Crystal & Space group & Theory & ΔH$_{f}$ [eV/atom] \\
\hline
NiTa2O6 & P42/mnm & r2SCAN+rVV10 & -2.7 \\
Ag$_{2}$Au$_{2}$Zn & C2/c, monoclinic & DFT (r2SCAN) & -0.1 \\
MoNi$_{5}$ & C2/m, monoclinic & DFT (r2SCAN) & 0.0 \\
Ba$_{4}$Te$_{3}$ & I$\bar{4}$3d, cubic & DFT (r2SCAN) & -1.7 \\
Y3CoAl3 & C2/m & DFT (r2SCAN) & -0.4 \\
Rh5InAl4 & P4/mmm & DFT (r2SCAN) & -1.0 \\
La$_{2}$Sn$_{5}$ & Cmmm, orthorhombic & r2SCAN+rVV10 & -0.7 \\
Ca8Ti15GeO40 & Cm & r2SCANh & -3.3 \\
ThB$_{12}$ & Fm$\bar{3}$m, cubic & DFT-PBEsol & -0.3 \\
MnPd$_{12}$Cu$_{6}$ & R$\bar{3}$, rhombohedral & DFT (r2SCAN) & -0.1 \\
Ag$_{4}$SnSe$_{5}$ & P$\bar{1}$, triclinic & r2SCAN+rVV10 & -0.2 \\
Ag$_{6}$HgSiSe$_{6}$ & Pmn2$_{1}$, orthorhombic & r2SCAN+rVV10 & -0.2 \\
Ag$_{16}$Ge$_{7}$RuO$_{24}$ & P1, triclinic & DFT (r2SCAN) & -0.9 \\
BaCa$_{7}$F$_{16}$ & Fm$\bar{3}$m, cubic & PBE0 & -4.1 \\
Ca$_{6}$N$_{2}$Te$_{3}$ & R$\bar{3}$c, rhombohedral & r2SCAN+rVV10 & -1.6 \\
Cd$_{15}$ReO$_{8}$Te$_{8}$ & C2, monoclinic & DFT (r2SCAN) & -0.7 \\